thermal ALD of Cu on Cu(111) from Cu(hfac)(cod), then SiH4 (doses: 10 Pa for 2 s then 100 Pa for 10 s, with 5 s purges, cod: 1,5-cyclooctadiene, hfac: hexafluoroacetylacetonate) was studied in a mean-field microkinetic model on r2SCAN+rVV10//rev-vdW-DF2 (worse than guessing on published processes) (remark: this model missed its lab check; the precursor already loosens a ligand as it lands; the model has no sink for the precursor's carbon, so any that stays limits growth; no growth of Cu, with solid C favoured; that may be false, as this functional puts deposition too far uphill), where its net Cu loading per cycle at T = 200 °C equals 0.00 atoms/nm², its net Cu loading per cycle at T = 300 °C equals 0.00 atoms/nm² and its net Cu loading per cycle at T = 400 °C equals 0.00 atoms/nm².